cubic GaP, argon interstitial, most stable configuration on the diffusion path by DFT (PBEsol) (remark: not checked against measurements) -> relaxation volume (charge 0) 26.6 Å³
4H-SiC in No. 186, titanium atom occupying a silicon lattice site complexed with the nitrogen interstitial, charge-state-specific ground-state geometry by HSE06 hybrid DFT (remark: the spin is unsure; not checked against measurements) -> relaxation volume (charge +1, Fermi level at the valence band top) 13.7 Å³, relaxation volume (charge +1, Fermi level at the conduction band bottom) 14.0 Å³, slope of the formation energy with tensile biaxial strain in the (001) plane (charge +1, Fermi level at the valence band top) -234 meV/%, slope of the formation energy with tensile strain under uniaxial stress along [100] (charge +1, Fermi level at the valence band top, minimum over orientations) -100 meV/%, slope of the formation energy with tensile strain under uniaxial stress along [100] (charge +1, Fermi level at the valence band top, maximum over orientations) -79 meV/%
Ta in Im-3m, interstitial S, most stable site, S next to 6 Ta by r2SCAN meta-GGA (remark: rough, from a coarse k-mesh) -> relaxation volume 18.6 Å³
diamond (C), substitutional sulfur complexed with substitutional sulfur, charge-state-specific ground-state geometry by r2SCAN meta-GGA -> relaxation volume (charge 0) 16.0 Å³, slope of the formation energy with tensile biaxial strain in the (001) plane (charge 0) -803 meV/%, slope of the formation energy with tensile strain under uniaxial stress along [110] (charge 0, minimum over orientations) -539 meV/%, slope of the formation energy with tensile strain under uniaxial stress along [110] (charge 0, maximum over orientations) -254 meV/%
IrSi in No. 62, bound P–vacancy pair, with the vacancy on the Si site,, P with 6 Ir and 2 Si neighbors by r2SCAN meta-GGA (remark: rough, from a coarse k-mesh) -> relaxation volume 0.0 Å³
wurtzite ZnO in No. 186, sulfur atom occupying an oxygen lattice site complexed with a zinc vacancy, charge-state-specific ground-state geometry by r2SCAN meta-GGA (remark: not checked against measurements) -> relaxation volume (charge -2, Fermi level at the valence band top) 5.7 Å³, relaxation volume (charge -2, Fermi level at the conduction band bottom) 2.4 Å³, slope of the formation energy with tensile biaxial strain in the (001) plane (charge -2, Fermi level at the valence band top) -58 meV/%, slope of the formation energy with tensile strain under uniaxial stress along [100] (charge -2, Fermi level at the valence band top, minimum over orientations) -16 meV/%, slope of the formation energy with tensile strain under uniaxial stress along [100] (charge -2, Fermi level at the valence band top, maximum over orientations) -15 meV/%
α-GaN, scandium atom occupying a gallium lattice site complexed with the beryllium interstitial, charge-state-specific ground-state geometry by r2SCAN meta-GGA (remark: not checked against measurements) -> relaxation volume (charge +2, Fermi level at the valence band top) 12.9 Å³, relaxation volume (charge +2, Fermi level at the conduction band bottom) 24.4 Å³, slope of the formation energy with tensile biaxial strain in the (001) plane (charge +2, Fermi level at the valence band top) -286 meV/%, slope of the formation energy with tensile strain under uniaxial stress along [100] (charge +2, Fermi level at the valence band top, minimum over orientations) -107 meV/%, slope of the formation energy with tensile strain under uniaxial stress along [100] (charge +2, Fermi level at the valence band top, maximum over orientations) -76 meV/%
HfZrO4 in Pc, Al on Hf's site next to Ta on Hf's site, an ordered alloy, in its lowest form at each charge by DD-r2SCAN (remark: not checked against measurements) -> relaxation volume (charge -1, Fermi level at the valence band top) -3.5 Å³, relaxation volume (charge -1, Fermi level at the conduction band bottom) -5.6 Å³